Simulation summary

Ir₂NiCu₂Al₅ (Amm2, No. 38), (010) slab, 6.3 Å film by DFT (r2SCAN) → mean NN distance 2.498 angstrom, separation of the film's two opposite outermost atomic planes 4.445 angstrom, shortest nearest-neighbor distance 2.422 angstrom
Fe₂NiP (I4̄, No. 82), (100) slab, 8.9 Å film by DFT (r2SCAN) → mean NN distance 2.253 angstrom, separation of the film's two opposite outermost atomic planes 8.957 angstrom, shortest nearest-neighbor distance 2.136 angstrom
ThCrS₃ (Pnma, No. 62), (001) slab, 11.7 Å film by DFT (PBEsol) (remark: not the ground state) → mean NN distance 2.444 angstrom, separation of the film's two opposite outermost atomic planes 10.90 angstrom, shortest nearest-neighbor distance 2.306 angstrom
LaSnSe (I4/mmm, No. 139), (100) slab, 6.3 Å film by DFT (r2SCAN) → mean NN distance 2.937 angstrom, separation of the film's two opposite outermost atomic planes 4.515 angstrom, shortest nearest-neighbor distance 2.868 angstrom
Zr4CoGa (P4/mcc), (101) surface, 4.1 Å film by DFT (r2SCAN) → mean NN distance 2.536 angstrom, separation of the film's two opposite outermost atomic planes 2.680 angstrom, shortest nearest-neighbor distance 2.318 angstrom
AuAg₄In (Cmmm, No. 65), (100) slab, 8.2 Å film by DFT (r2SCAN) → mean NN distance 2.881 angstrom, separation of the film's two opposite outermost atomic planes 6.532 angstrom, shortest nearest-neighbor distance 2.834 angstrom
TaW₂ (C2/m, No. 12), (001) slab, 6.1 Å film by DFT (r2SCAN) → mean NN distance 2.690 angstrom, separation of the film's two opposite outermost atomic planes 4.776 angstrom, shortest nearest-neighbor distance 2.686 angstrom
half-Heusler HfRuSb, (110) slab, 17.7 Å film by DFT (r2SCAN) → mean NN distance 2.651 angstrom, separation of the film's two opposite outermost atomic planes 15.64 angstrom, shortest nearest-neighbor distance 2.518 angstrom
TiRu4Ge3 (I4/mmm), (100) surface, 10.6 Å film by DFT (r2SCAN) → mean NN distance 2.530 angstrom, separation of the film's two opposite outermost atomic planes 8.957 angstrom, shortest nearest-neighbor distance 2.444 angstrom
NbF₄ (I4/mmm, No. 139), atomically thin sheet, 2 layers by r2SCAN+D3(BJ) → mean NN distance 1.934 angstrom, z_max − z_min of the atomic positions 7.651 angstrom, average interlayer distance d 3.950 angstrom
PtBiSb (P2₁3, No. 198), (001) slab, 9.9 Å film by DFT (r2SCAN) → mean NN distance 2.662 angstrom, separation of the film's two opposite outermost atomic planes 8.157 angstrom, shortest nearest-neighbor distance 2.612 angstrom
HgTeCl (P1̄, No. 2), atomically thin sheet, 1 layer by r2SCAN+D3(BJ) → mean NN distance 2.613 angstrom, z_max − z_min of the atomic positions 3.334 angstrom, cell length a 4.582 angstrom, unit cell dimension b 7.126 angstrom
Ge₃SiC₄ (Cm, No. 8), (010) slab, 13.0 Å film by DFT (PBEsol) → mean NN distance 1.759 angstrom, separation of the film's two opposite outermost atomic planes 12.43 angstrom, shortest nearest-neighbor distance 1.405 angstrom
FePtPdNi (I4̄m2, No. 119), (100) slab, 3.8 Å film by DFT (PBEsol) → mean NN distance 2.482 angstrom, separation of the film's two opposite outermost atomic planes 2.243 angstrom, shortest nearest-neighbor distance 2.453 angstrom
Rb₂ZrCl₄Br₂ (I4/m, No. 87), (101) slab, 17.9 Å film by hybrid DFT (HSE06) → mean NN distance 2.710 angstrom, separation of the film's two opposite outermost atomic planes 15.42 angstrom, shortest nearest-neighbor distance 2.442 angstrom
marcasite-type RuN₂, (100) slab, 6.1 Å film by DFT (PBEsol) → mean NN distance 1.491 angstrom, separation of the film's two opposite outermost atomic planes 4.796 angstrom, shortest nearest-neighbor distance 1.230 angstrom
ZrNiGe (Pnma, No. 62), (001) slab, 10.9 Å film by DFT (r2SCAN) → mean NN distance 2.502 angstrom, separation of the film's two opposite outermost atomic planes 9.761 angstrom, shortest nearest-neighbor distance 2.336 angstrom
MgRh₄Zn₃ (R3̄m, No. 166), (112̄0) slab, 4.2 Å film by DFT (r2SCAN) → mean NN distance 2.568 angstrom, separation of the film's two opposite outermost atomic planes 2.921 angstrom, shortest nearest-neighbor distance 2.547 angstrom
TiRh8, (110) film, about 11 Å thick ({100} on the underlying cubic axes), with Pt for the outermost Rh by DFT (PBEsol) → mean NN distance 2.640 angstrom, z_max − z_min of the atomic positions 9.463 angstrom, shortest interatomic distance between a substituted site and the remainder of the film 2.654 angstrom
CaY₂Te₃, (010) slab, about 9 Å thick, with Sr for the outermost Ca by DFT (PBEsol) → mean NN distance 2.991 angstrom, z_max − z_min of the atomic positions 6.636 angstrom, shortest interatomic distance between a substituted site and the remainder of the film 3.123 angstrom
MgCdO2 (Pmmn), (100) surface, 9.4 Å film by hybrid DFT (HSE06) → mean NN distance 2.074 angstrom, separation of the film's two opposite outermost atomic planes 7.812 angstrom, shortest nearest-neighbor distance 1.950 angstrom
Pd₃PtGe₂ (C2/c, No. 15), (001) slab, 7.6 Å film by DFT (r2SCAN) → mean NN distance 2.455 angstrom, separation of the film's two opposite outermost atomic planes 5.955 angstrom, shortest nearest-neighbor distance 2.413 angstrom
USi₂ (I4₁/amd, No. 141), (100) slab, 3.8 Å film by DFT (r2SCAN) → mean NN distance 2.481 angstrom, separation of the film's two opposite outermost atomic planes 2.201 angstrom, shortest nearest-neighbor distance 2.293 angstrom
In4PAs2Sb (I-42m), (100) surface, 6.1 Å film by DFT (r2SCAN) → mean NN distance 2.716 angstrom, separation of the film's two opposite outermost atomic planes 4.182 angstrom, shortest nearest-neighbor distance 2.605 angstrom
A15 Fe (Pm-3n), (001) surface, 11.6 Å film by DFT (r2SCAN) → mean NN distance 2.333 angstrom, separation of the film's two opposite outermost atomic planes 11.46 angstrom, shortest nearest-neighbor distance 2.254 angstrom
LaAuAgGe2 (I-4m2), (100) surface, 6.5 Å film by DFT (r2SCAN) → mean NN distance 2.679 angstrom, separation of the film's two opposite outermost atomic planes 4.930 angstrom, shortest nearest-neighbor distance 2.467 angstrom
Au3Ag7 (C2/m), (110) surface, 7.8 Å film by DFT (r2SCAN) → mean NN distance 2.818 angstrom, separation of the film's two opposite outermost atomic planes 6.834 angstrom, shortest nearest-neighbor distance 2.804 angstrom
AuTe2Cl (Cm), (010) surface, 6.0 Å film by DFT (r2SCAN) → mean NN distance 2.562 angstrom, separation of the film's two opposite outermost atomic planes 6.224 angstrom, shortest nearest-neighbor distance 2.315 angstrom
Ti2Nb3N5 (C2/m), (010) surface, 8.6 Å film by DFT (r2SCAN) → mean NN distance 2.098 angstrom, separation of the film's two opposite outermost atomic planes 6.965 angstrom, shortest nearest-neighbor distance 2.015 angstrom
Cd₂Hg₂ZnS₅ (I4̄m2, No. 119), (100) slab, 4.0 Å film by hybrid DFT (HSE06) → mean NN distance 2.403 angstrom, separation of the film's two opposite outermost atomic planes 3.405 angstrom, shortest nearest-neighbor distance 2.261 angstrom
CsMo3S3 (P63/m), (0001) surface, 6.6 Å film by DFT (r2SCAN) → mean NN distance 2.600 angstrom, separation of the film's two opposite outermost atomic planes 4.406 angstrom, shortest nearest-neighbor distance 2.439 angstrom
BeHg₄Te₅ (Cm, No. 8), (010) slab, 4.5 Å film by hybrid DFT (HSE06) → mean NN distance 2.601 angstrom, separation of the film's two opposite outermost atomic planes 3.237 angstrom, shortest nearest-neighbor distance 2.349 angstrom